DFT results

FrCsAgTlCl6 in No. 216
functional: HSE06
computed band gap: 0.78 eV

2H-tungsten diselenide, at p = 3 GPa
functional: rev-vdW-DF2
computed band gap: 0.78 eV
experimental value: WSe2 (layer-type, P63/mmc) at ambient pressure: band gap = 1.2 eV

BaZn3Si in No. 160, lattice parameters set to BaAu3Si values
functional: HSE12s
computed band gap: 0.00 eV

BaZrSi2O7 in No. 5
functional: BLYP
computed band gap: 4.42 eV

TaWGe2Si2 in No. 65
functional: HISS
computed band gap: 0.00 eV

AlB2N3 in No. 186, -1% (0001) biaxial strain
functional: DD-RSH-CAM
computed band gap: 5.91 eV

Nb5Cr in No. 65, -3.6% (010) biaxial strain
functional: HSE06
computed band gap: 0.00 eV

MgLaNi2P2 in No. 164, -1.5% (11-20) biaxial strain
functional: HSE06
computed band gap: 0.00 eV

rhombohedral tungsten disulfide, [1-100]–[11-20] shear strain: +3%
functional: GFN1-xTB (tight binding)
computed band gap: 1.82 eV
experimental value: unstrained WS2 (3R, R3m): optical gap = 2.07 eV

TiTaNb2 in No. 216, lattice parameters set to TiTaW2 values
functional: r²SCAN
computed band gap: 0.00 eV

ScAs3Te6 in No. 160
functional: DD-r2SCANH
computed band gap: 0.71 eV

MgCdSSe in P3m1, +1% biaxial strain in the (0001) plane
functional: HSE06
computed band gap: 2.28 eV

PbHg4S4Se in No. 160, lattice parameters set to CdHg4S4Se values
functional: EV93
computed band gap: 0.48 eV

PdAuCu in No. 107
functional: LAK
remark: doubtful: it relaxed to a cell whose proportions differ from the given one's by over 8%
computed band gap: 0.00 eV

FrAgF5 in No. 12
functional: HISS
computed band gap: 0.00 eV

Y2Sc2O in P4/mmm
functional: BEEF-vdW
computed band gap: 0.00 eV